r²SCAN+rVV10 predicts that the reaction N-H* + MoF6 → N-MoF5* + HF on θ-TaN(0001) slab with a complete layer of NH sitting where the next N atoms would be (0.89 nm² periodic slab model) (remark: its electronic state is in doubt) has a H-F distance at the transition state (a bond that the reaction forms) of 1.20 Å, a Mo-N distance at the transition state (a bond that the reaction forms) of 2.07 Å, a N-H distance at the transition state (a bond that the reaction breaks) of 1.30 Å, a Mo-F distance at the transition state (a bond that the reaction breaks) of 2.15 Å, a lower bound on the transition state's imaginary frequency of 1017 cm-1 and a zero-point correction to the transition-state energy (relative to the separated reactants) of -0.05 eV.
r²SCAN+rVV10 gives the reaction WF5* + H2 → WHF4* + HF on TiN(111) with the next layer's N sites all occupied by O, H on one in three O, and the product of WF6 reacting at O-H* to give O-WF5* and HF (0.93 nm² periodic slab model) a H-F distance at the transition state (a bond that the reaction forms) of 1.13 Å, a W-H distance at the transition state (a bond that the reaction forms) of 1.83 Å, a H-H distance at the transition state (a bond that the reaction breaks) of 1.02 Å, a W-F distance at the transition state (a bond that the reaction breaks) of 2.16 Å, a lower bound on the transition state's imaginary frequency of 505 cm-1 and a zero-point correction to the transition-state energy (relative to the separated reactants) of 0.13 eV.